At the DFT-PBEsol level, a (110) slab of Rb2AgRhCl6 (Fm-3m) (10.5 Å thick film) shows a surface energy of 0.28 J m⁻².